DFT results

formula & symmetry & case & measured & method & remark & result \\
\hline
AuPO$_{4}$ (gold(III) phosphate) & C2/c & - & - & r2SCAN+rVV10 & - & calculated smallest direct gap 2.161 eV \\
SeS (selenium monosulfide) & P1 & - & - & HSE06+D3 & - & maximum first-shell S–neighbour separation r$_{max}$ 2.208 Å \\
RhSn$_{2}$ & I4/mcm & - & - & DFT-LDA & - & electronic density of states near the Fermi level (within about 0.2 eV) 0.394 states/eV per atom \\
SrCrO$_{4}$ (strontium chromate(VI)) & I4$_{1}$/amd & - & - & GGA-PBEsol & - & bulk modulus B$_{0}$ 66 GPa \\
Cd$_{4}$HgSeTe$_{4}$ & I$\bar{4}$ & [110] axis strained uniaxially by +2.4% & - & Stillinger-Weber (force field) & - & lowest optical-branch frequency at the BZ center (negative for an imaginary mode) 65.68 cm^-1 \\
AuAgCl$_{6}$ & R$\bar{3}$ & - & - & r²SCAN & - & lowest optical-branch frequency at the BZ center (negative for an imaginary mode) 71.88 cm^-1 \\
Ba$_{2}$BiSbO$_{6}$ & R$\bar{3}$ & - & - & mBEEF & - & E$_{f}$ -2.27 eV/atom \\
YScO$_{4}$ & Cm & external pressure of 3 GPa & - & r²SCAN & - & cell volume per atom 11.5 Å3/atom \\
Ag2Zn2AlGaTe6 & P1 & at 1.5 GPa & - & HSE & without LO-TO splitting & ω$_{max}$(Γ) 340 cm^-1 \\
HfO$_{2}$ (hafnium(IV) oxide) & P4$_{2}$/nmc & strained +1.8% in shear between [001] and [110] & unstrained HfO2 (phase not stated): band gap = 5.8 eV (approximate value) & M06-2X & - & calculated band gap 9.30 eV \\
Nb$_{3}$AlC$_{2}$ & P6$_{3}$/mmc & - & - & r²SCAN & - & theoretical density 6.789 g/cm3; mean nearest-neighbour distance 2.306 Å; lattice parameter a 3.114 Å; lattice parameter c 19.20 Å; mean radius of the first coordination shell around the niobium site 2.208 Å \\
inverse Heusler Mn$_{2}$RuSn & - & biaxial ε$_{∥}$ = -1%, (111) plane & - & GGA-PBEsol & doubtful; without LO-TO splitting & ω$_{max}$(Γ) 255 cm^-1 \\